Computed values

UAs [Pm-3m] was studied in HSEsol, where its net magnetic moment μ equals 1.44 Bohr magnetons per atom.

A (10-10)-oriented surface of C14 Laves phase Mg2Eu (t_film = 10.8 Å) was studied in PBEsol, where its net magnetic moment μ equals 2.47 Bohr magnetons per atom.

Within r2SCAN, the (100) surface of MoRh2Co [I4/mmm] (5.6 Å film) is found to have a net magnetic moment μ of 0.62 Bohr magnetons per atom.

Within r2SCAN+rVV10, VRe2O8 [P-3m1] is found to have a net magnetic moment μ of 0.27 Bohr magnetons per atom.

A (010)-oriented surface of Ca2MnO4 [Pbam] (t_film = 13.9 Å) was studied in PBEsol+U, where its net magnetic moment μ equals 0.43 Bohr magnetons per atom.

CoTeO3 [Pnma] was studied in rev-vdW-DF2 (remark: not the ground state), where its net magnetic moment μ equals 0.60 Bohr magnetons per atom.

MgSc2Mn [P4/mmm] was studied in LDA, where its net magnetic moment μ equals 0.17 Bohr magnetons per atom.

Within PBEsol, LiVTiSe4 [Cm] is found to have a net magnetic moment μ of 0.25 Bohr magnetons per atom.

Within HSE06, a (001) film of Ir2Rh (about 11 Å thick, with Co for the outermost Rh) is found to have a net magnetic moment μ of 0.43 Bohr magnetons per atom.

Within BEEF-vdW, MnSb2 [Pa-3] is found to have a net magnetic moment μ of 1.02 Bohr magnetons per atom.

A (010) film of Sr2FeTaO6 (roughly 11 Å in thickness, outermost O sites occupied by Se) was studied in HSE06 (remark: doubtful: the result may owe much to the strain of another method's geometry), where its net magnetic moment μ equals 0.40 Bohr magnetons per atom.

A (110)-oriented surface of Fe3Co3Ni [I4mm] (t_film = 3.5 Å) was studied in PBEsol, where its net magnetic moment μ equals 2.09 Bohr magnetons per atom.

Within LDA, HMnCl3 [P-1] (remark: not the ground state) is found to have a net magnetic moment μ of 1.00 Bohr magnetons per atom.

A (100)-oriented surface of MnNiCu2 [I-4m2] (t_film = 3.6 Å) was studied in HSE06, where its net magnetic moment μ equals 1.29 Bohr magnetons per atom.

FeCo2Ni2 [P-1] was studied in r2SCAN, where its net magnetic moment μ equals 1.55 Bohr magnetons per atom.

Within PBEsol+SOC, NaCeSe2 [R-3m] is found to have a net magnetic moment μ of 0.24 Bohr magnetons per atom.